Calculated properties

crystal  case  theory  remark  C 1s core-electron binding energy (CEBE) from the adsorbate-free substrate's vacuum level on a scale anchored to one measured line [eV]
bare (0001) surface of α-Al2O3  C atom (bonded to H and 2 C, and to Al of the surface) of intact adsorbed benzene, coverage = 0.73/nm2  r2SCAN ΔSCF on r2SCAN+rVV10 geometries  -  290.57
dried amorphous SiO2 surface with strained, exposed Si and a free OH density of 1.4 nm⁻²  C atom (bonded to H, O and 2 C) of intact adsorbed AlMe2(OiPr), coverage = 0.69/nm2  PBEsol ΔSCF on r2SCAN+rVV10 geometries  its lab check passed, but had no case like this; one small patch, and a learned potential made the glass; the surface is metastable, as it has a lower form; at best metastable, as a reacted form is lower  292.73